{"compound": "alpha-MgAgSb", "system": "(110) surface", "method": "DFT (r2SCAN)", "remark": "perhaps lowered by a distortion", "surface energy [J/m2]": 0.52}
{"compound": "Mg2GeN2", "space_group": "P42/mbc, No. 135", "system": "(110) surface", "method": "DFT (PBEsol)", "surface energy [J/m2]": 0.93}
{"compound": "tetragonal AgInSe2", "system": "(110) surface", "method": "r2SCAN+rVV10", "surface energy [J/m2]": 0.45}
{"compound": "PtSn7W8O32", "space_group": "C2, No. 5", "system": "(11-1) surface", "method": "DFT (r2SCAN)", "surface energy [J/m2]": 0.42}
{"compound": "Ho6NiBi2", "space_group": "P-62m", "system": "(11-21) surface", "method": "DFT (r2SCAN)", "surface energy [J/m2]": 1.02}
{"compound": "La4Rh3", "space_group": "I-43d, No. 220", "system": "(211) surface", "method": "r2SCAN+rVV10", "surface energy [J/m2]": 1.10}
{"compound": "Hf3GaC2", "space_group": "P63/mmc", "system": "(20-21) surface", "method": "DFT (r2SCAN)", "surface energy [J/m2]": 2.21}
{"compound": "SrCaAl4O8", "space_group": "Imm2, No. 44", "system": "(110) surface", "method": "DFT (r2SCAN)", "surface energy [J/m2]": 1.84}
{"compound": "Rb3InBi2", "space_group": "Ibam, No. 72", "system": "(121) surface", "method": "r2SCAN+rVV10", "remark": "perhaps lowered by a distortion", "surface energy [J/m2]": 0.27}
{"compound": "VW3", "space_group": "Fm-3m", "system": "(211) surface", "method": "DFT (r2SCAN)", "surface energy [J/m2]": 3.73}
{"compound": "double perovskite Sr2CaMoO6", "system": "(10-1) surface", "method": "DFT (r2SCAN)", "surface energy [J/m2]": 1.07}
{"compound": "C54 TiGe2", "space_group": "Fddd, No. 70", "system": "(010) surface", "method": "r2SCAN+rVV10", "surface energy [J/m2]": 1.57}